Computed values

* the first intermediate in the aqueous cleavage of the Si-Ge bond of SiH2(GeH3)-GeH3 (a cluster model of SiGe) by water, 6 further explicit waters, in pure water, associative path; at this point: adduct: B3LYP-D4/C-PCM Si-Ge distance (bond to the leaving group) 2.590 Å, Si-O distance (new bond) 1.887 Å, angle between the new bond and the bond to the leaving group 173 degrees
* first intermediate in the aqueous cleavage of the Si-Ge bond of Si(OH)-Ge at a corner of a ten-atom cage cut from silicon and capped with H, as on a (111) face, with Si elsewhere (a cluster model of SiGe) by F⁻, 3 further explicit waters, etchant at 1 mol/L, associative path; at this point: adduct: B3LYP-D4/C-PCM Si-Ge distance (bond to the leaving group) 2.977 Å, Si-F distance (new bond) 1.700 Å, angle between the new bond and the bond to the leaving group 177 degrees
* third saddle point along the reaction path for Si–Ge bond rupture by HF in water-solvated Si(OH)₂F-GeH₃ (cluster model for SiGe), 3 further explicit waters, etchant at 1 mol/L, associative path; at this point: 2 H transfers: B3LYP-D4/C-PCM Si-Ge distance (bond to the leaving group) 4.121 Å, magnitude of the imaginary frequency 665 cm-1
* 1st TS of Si-Ge scission in SiGe wet etching (etchant HF, water solvent, cluster model Si(GeH₃)(OH)₂-GeH₃), 4 further explicit waters, etchant at 1 mol/L, associative path; at this point: Si-F forms and 3 H transfers: B3LYP-D4/C-PCM Si-Ge distance (bond to the leaving group) 2.400 Å, magnitude of the imaginary frequency 245 cm-1, Si-F distance (forming bond) 1.973 Å, angle between the forming bond and the bond to the leaving group 83 degrees
* first intermediate in the aqueous cleavage of the Si-Ge bond of Si(OH)-Ge at a corner of a ten-atom cage cut from silicon and capped with H, as on a (111) face, with Si elsewhere (a cluster model of SiGe) by HF2⁻, 3 further explicit waters, etchant at 1 mol/L, associative path; at this point: adduct: B3LYP-D4/C-PCM Si-Ge distance (bond to the leaving group) 2.596 Å, Si-F distance (new bond) 1.798 Å, angle between the new bond and the bond to the leaving group 176 degrees
* third transition state in the aqueous oxidation of the Si-Ge bond of SiF3-Ge(SiH3)3 (a cluster model of SiGe) by peracetic acid, 3 further explicit waters, etchant at 1 mol/L, multistep oxidation; at this point: Ge-O forms, Si-Ge breaks and O-O breaks: B3LYP-D4/C-PCM Si-Ge distance (bond to the leaving group) 2.476 Å, magnitude of the imaginary frequency 447 cm-1
* Si(SiH₃)₂(OH)-GeH₃ cluster model of SiGe at the first transition state of silicon–germanium bond scission by OH⁻ in water, 3 further explicit waters, etchant at 1 mol/L, associative path; at this point: Si-O forms and H transfer: B3LYP-D4/C-PCM Si-Ge distance (bond to the leaving group) 2.400 Å, magnitude of the imaginary frequency 655 cm-1, Si-O distance (forming bond) 2.738 Å, angle between the forming bond and the bond to the leaving group 78 degrees
* first intermediate of Si-Ge bond rupture in SiH(OH)₂-GeH₃ (cluster representation of SiGe) by OH⁻ and N(CH₃)₄⁺ in water, 3 further explicit waters, etchant at 1 mol/L, its parts already together, associative path; at this point: adduct: B3LYP-D4/C-PCM Si-Ge distance (bond to the leaving group) 2.622 Å
* first TS on the Si–Ge cleavage pathway for water attack on the SiGe model cluster Si(GeH₃)(OH)₂-GeH₃ in aqueous solution, 4 further explicit waters, in pure water, associative path; at this point: Si-O forms: B3LYP-D4/C-PCM Si-Ge distance (bond to the leaving group) 2.452 Å, magnitude of the imaginary frequency 97 cm-1, Si-O distance (forming bond) 2.253 Å, angle between the forming bond and the bond to the leaving group 178 degrees
* second transition state in Si-Ge bond breaking of SiH(OH)₂-GeH₃ (a SiGe cluster) by H₃O⁺-driven acid hydrolysis in water, 3 further explicit waters, etchant at 1 mol/L, direct path with no adduct; at this point: 2 H transfers: B3LYP-D4/C-PCM Si-Ge distance (bond to the leaving group) 4.113 Å, magnitude of the imaginary frequency 923 cm-1
* Si(OH)₂F-GeH₃ cluster model of SiGe at the first transition state of silicon–germanium bond scission by OH⁻ in water, 3 further explicit waters, etchant at 1 mol/L, associative path; at this point: Si-O forms: B3LYP-D4/C-PCM Si-Ge distance (bond to the leaving group) 2.376 Å, magnitude of the imaginary frequency 81 cm-1, Si-O distance (forming bond) 2.561 Å, angle between the forming bond and the bond to the leaving group 78 degrees
* INT2 of the aqueous Si–Ge bond cleavage in the SiH(OH)₂–GeH₃ cluster (SiGe model) by HF₂⁻ with NH₄⁺, 3 further explicit waters, etchant at 1 mol/L, its parts already together, associative path; at this point: with the bond broken and a new group on the center: B3LYP-D4/C-PCM Si-Ge distance (bond to the leaving group) 6.182 Å, Si-F distance (new bond) 1.625 Å, angle between the new bond and the bond to the leaving group 94 degrees
* initial intermediate in aqueous-phase Si–Ge bond breaking by HF in the Si(OH)₃–Ge(GeH₃)₃ cluster model of SiGe, 3 further explicit waters, etchant at 1 mol/L, associative path; at this point: adduct: B3LYP-D4/C-PCM Si-Ge distance (bond to the leaving group) 2.405 Å, Si-F distance (new bond) 1.769 Å, angle between the new bond and the bond to the leaving group 87 degrees